low-density a-InGaZnO4 model with ρ = 5.53 g·cm⁻³, Ga atom (bonded to 4 O and 1 H; to 4 O without the defect; 1.97 Å from the defect) at interstitial H (charge -1; as H on metal; nearest metals Ga at 1.7 Å, Ga at 2.0 Å, Zn at 2.9 Å, Ga at 2.9 Å and Ga at 3.4 Å)
functional: r2SCAN
remark: not checked against measurements; a learned potential made the glass; usually not the lowest form at this charge; includes a lasting rearrangement of the glass; without the cell's charged background, about 0.2 eV higher per unit of positive charge; with the core hole its sign may differ
Ga 1s binding energy shift without final-state effects, relative to the Ga average in the defect-free film: -0.10 eV
initial-state contribution to the Ga 1s binding energy shift, referenced to the same atom with no defect present: -0.08 eV